crystal  symmetry  system  functional  result
TbFe(CN)6·4H2O  Cmcm  -  r²SCAN+rVV10  zz component of the Fe electric-field-gradient tensor in its principal axis system 11.0 ×10²¹ V/m²; EFG asymmetry parameter η at the Fe site 0.92
rhombohedral Sr2ZnSbO6  R-3, No. 148  -  r2SCAN  total spin magnetic moment with spin-orbit coupling 0.99 μB per formula unit
TiS  P-6m2  -  r2SCAN  zz component of the Ti electric-field-gradient tensor in its principal axis system 0.42 ×10²¹ V/m²; EFG asymmetry parameter η at the Ti site 0.00; magnitude of CQ(Ti) 2.54 MHz; highest ν_NQR(Ti) 0.543 MHz; zz component of the S electric-field-gradient tensor in its principal axis system 0.67 ×10²¹ V/m²; EFG asymmetry parameter η at the S site 0.00
trigonal TlPbCrCl6  P312, No. 149  -  r²SCAN+U+rVV10  me* (DOS) 4.9 mₑ; Nc at 300 K 2.7e+20 per cm³; E(next same-spin CB) − E(lowest CB) 0.02 eV; effective mass of a hole (m*h) 2.7 mₑ; hole DOS effective mass 2.7 mₑ; valence-band effective DOS at 300 K 1.1e+20 per cm³
hexagonal Zr6AuSb2  P-62m, No. 189  121Sb Mössbauer spectrum  r2SCAN  isomer shift (IS) at the Sb site relative to InSb 2.18 mm/s; quadrupole coupling eQV_zz at the Sb site -1.48 mm/s; zz component of the Sb electric-field-gradient tensor in its principal axis system 3.38 ×10²¹ V/m²; EFG asymmetry parameter η at the Sb site 0.00
monoclinic Hf2NiSi  P21/m, No. 11  -  r2SCAN  shear modulus of elasticity 79.1 GPa; Young's modulus 203 GPa; lateral contraction ratio ν 0.29; volumetric mass density 10.9 g/cc; bulk modulus B 158 GPa; universal anisotropic index 1.3
PuTcB4  Pbam  -  r2SCAN  B–B nearest-neighbor distance 1.73 Å; shortest Tc–B bond length 2.30 Å; shortest Pu–B bond length 2.67 Å
tetragonal MnFe2Ir  P4/mmm, No. 123  -  r2SCAN  intraband plasma frequency 3.89 eV; root-mean-square Fermi velocity 3.94 ×10⁵ m/s; figure of merit ρ0λ 14.0 ×10⁻¹⁶ Ω m²; plasma frequency along the direction where it is lowest 3.64 eV; maximum plasma frequency 4.01 eV; electrical resistivity times electron mean free path (ρ·λ) for transport along the best axis 13.3 ×10⁻¹⁶ Ω m²
tetragonal CsK2RhO4  I-42m, No. 121  -  r²SCAN shifted to the HSE06 gap  ordinary index no at 589 nm (E ⊥ c) 2.03; refractive index nc at 589 nm 1.87
orthorhombic Cu3GeO4  Pmn21, No. 31  -  r²SCAN+U  zz component of the Ge electric-field-gradient tensor in its principal axis system -4.37 ×10²¹ V/m²; EFG asymmetry parameter η at the Ge site 0.14; magnitude of CQ(Ge) 20.7 MHz; highest ν_NQR(Ge) 3.44 MHz
trigonal Hf2Te3Se  P-3m1, No. 164  -  HSE06  calculated smallest direct gap 0.20 eV; calculated electronic band gap Eg with SOC included 0.00 eV
hexagonal Sr2PdSi3  P6/mmm, No. 191  -  r2SCAN  shear modulus of elasticity 44.7 GPa; Young's modulus 110 GPa; lateral contraction ratio ν 0.23; volumetric mass density 4.39 g/cc; bulk modulus B 65.7 GPa; universal anisotropic index 0.41
AgAl3(BO3)4  R32  -  r2SCAN  (ρλ)_max (worst transport axis) 310 ×10⁻¹⁶ Ω m²; degree of spin polarization of the current -100 %
triclinic C12H14N4O6  P-1, No. 2  -  r²SCAN+rVV10  calculated bandgap 2.8 eV
K4(Se2)(SeH)2  C2/m  -  r²SCAN+rVV10  calculated bandgap 1.7 eV
monoclinic K2ErBiTe4  P2/m, No. 10  -  r²SCAN+rVV10 shifted to the HSE06 gap  static refractive index n(0) 2.88; high-frequency dielectric constant 8.28; real part of the complex refractive index at 589 nm 3.45; optical birefringence (λ → ∞) 0.309; refractive-index anisotropy at 589 nm 0.692; photon energy hν at the 1 per micron onset of direct absorption 2.28 eV